Simulation summary

When Cr2RhWO8 [Cmmm] is calculated with r²SCAN+U, the zz component of the Cr electric-field-gradient tensor in its principal axis system is 3.29 ×10²¹ V/m², the EFG asymmetry parameter η at the Cr site is 0.60, the modulus of the chromium nuclear quadrupole coupling e²Qq/h is 11.9 MHz, the frequency of the uppermost Cr NQR line is 6.30 MHz, the zz component of the Rh electric-field-gradient tensor in its principal axis system is 7.93 ×10²¹ V/m² and the EFG asymmetry parameter η at the Rh site is 0.80.
When C10H8Br2CdN2 [C2/c] is calculated with r²SCAN+rVV10, the zz component of the N electric-field-gradient tensor in its principal axis system is -7.51 ×10²¹ V/m², the EFG asymmetry parameter η at the N site is 0.15, the modulus of the nitrogen nuclear quadrupole coupling e²Qq/h is 3.71 MHz, the frequency of the uppermost N NQR line is 2.92 MHz, the zz component of the Cd electric-field-gradient tensor in its principal axis system is 8.70 ×10²¹ V/m² and the EFG asymmetry parameter η at the Cd site is 0.54.
When C16H6CoN10 [P21/c] is calculated with r²SCAN+rVV10, the zz component of the Co electric-field-gradient tensor in its principal axis system is 11.8 ×10²¹ V/m², the EFG asymmetry parameter η at the Co site is 0.50, the modulus of the cobalt nuclear quadrupole coupling e²Qq/h is 120 MHz and the frequency of the uppermost Co NQR line is 25.0 MHz.
When Mg3ReH7 [P63/mmc] is calculated with DFT (r2SCAN), the zz component of the Re electric-field-gradient tensor in its principal axis system is 5.72 ×10²¹ V/m², the EFG asymmetry parameter η at the Re site is 0.00, the modulus of the rhenium nuclear quadrupole coupling e²Qq/h is 268 MHz and the frequency of the uppermost Re NQR line is 80.5 MHz.
When Mg10TiSnO8(BO3)4 [C2/m] is calculated with DFT (r2SCAN), the zz component of the Ti electric-field-gradient tensor in its principal axis system is 7.53 ×10²¹ V/m², the EFG asymmetry parameter η at the Ti site is 0.44, the modulus of the titanium nuclear quadrupole coupling e²Qq/h is 45.0 MHz, the frequency of the uppermost Ti NQR line is 9.44 MHz, the zz component of the Sn electric-field-gradient tensor in its principal axis system is 17.5 ×10²¹ V/m² and the EFG asymmetry parameter η at the Sn site is 0.31.
We ran r²SCAN+rVV10 on Zr3Sn2S8 [C2/m] and found that its zz component of the Sn electric-field-gradient tensor in its principal axis system is 3.89 ×10²¹ V/m² and its EFG asymmetry parameter η at the Sn site is 0.96.
We ran DFT (r2SCAN) on La4Zn2InAl [R-3m] and found that its zz component of the Zn electric-field-gradient tensor in its principal axis system is -0.11 ×10²¹ V/m², its EFG asymmetry parameter η at the Zn site is 0.00, its modulus of the zinc nuclear quadrupole coupling e²Qq/h is 0.313 MHz, its frequency of the uppermost Zn NQR line is 0.094 MHz, its zz component of the In electric-field-gradient tensor in its principal axis system is 0.84 ×10²¹ V/m² and its EFG asymmetry parameter η at the In site is 0.00.
When La2Pd4GeP3 [P4mm] is calculated with DFT (r2SCAN), the zz component of the Ge electric-field-gradient tensor in its principal axis system is 7.05 ×10²¹ V/m², the EFG asymmetry parameter η at the Ge site is 0.00, the modulus of the germanium nuclear quadrupole coupling e²Qq/h is 33.4 MHz and the frequency of the uppermost Ge NQR line is 5.57 MHz.
We ran r²SCAN+rVV10 on CuTe2 [P-3m1] and found that its zz component of the Cu electric-field-gradient tensor in its principal axis system is 0.35 ×10²¹ V/m², its EFG asymmetry parameter η at the Cu site is 0.00, its modulus of the copper nuclear quadrupole coupling e²Qq/h is 1.85 MHz, its frequency of the uppermost Cu NQR line is 0.925 MHz, its zz component of the Te electric-field-gradient tensor in its principal axis system is 15.5 ×10²¹ V/m² and its EFG asymmetry parameter η at the Te site is 0.00.
When La3Ru2Al3 [C2/m] is calculated with DFT (r2SCAN), the zz component of the Ru electric-field-gradient tensor in its principal axis system is 19.2 ×10²¹ V/m², the EFG asymmetry parameter η at the Ru site is 0.70, the modulus of the ruthenium nuclear quadrupole coupling e²Qq/h is 213 MHz and the frequency of the uppermost Ru NQR line is 59.3 MHz.
When La6In5Ge [Cmmm] is calculated with DFT (r2SCAN), the zz component of the Ge electric-field-gradient tensor in its principal axis system is -6.89 ×10²¹ V/m², the EFG asymmetry parameter η at the Ge site is 0.06, the modulus of the germanium nuclear quadrupole coupling e²Qq/h is 32.6 MHz and the frequency of the uppermost Ge NQR line is 5.44 MHz.
When Zr3CrAl3Ge2 [P-62m] is calculated with DFT (r2SCAN), the zz component of the Zr electric-field-gradient tensor in its principal axis system is 3.93 ×10²¹ V/m², the EFG asymmetry parameter η at the Zr site is 0.10, the modulus of the zirconium nuclear quadrupole coupling e²Qq/h is 16.7 MHz, the frequency of the uppermost Zr NQR line is 5.01 MHz, the zz component of the Cr electric-field-gradient tensor in its principal axis system is 0.96 ×10²¹ V/m² and the EFG asymmetry parameter η at the Cr site is 0.00.